| Compound | Symmetry | Case | Theory | Remark | Directionally averaged hole effective mass (harmonic mean) [m0] |
|---|---|---|---|---|---|
| cubic BaF2 | Fm-3m | under 5 GPa pressure | PBEsol+D3(BJ) | doubtful | 2.984 |